amorphous InGaZnO4 (a-InGaZnO4), O atom (bonded to 1 In, 2 Ga and 1 Zn; to 1 In and 2 Ga without the defect; 3.56 Å from the defect) at an O vacancy (charge 0; the missing O was bonded to 3 In and 1 Zn; nearest metals In at 1.7 Å, Zn at 1.7 Å, In at 2.3 Å, In at 2.6 Å and Ga at 3.6 Å) | DFT-r2SCAN (remark: not checked against measurements; a learned potential made the glass; with the core hole its sign may differ) | ΔEB(O 1s, initial state) with respect to the pristine-film O average: -0.26 eV | initial-state oxygen 1s core-electron binding energy minus that of the same atom without the defect: -0.30 eV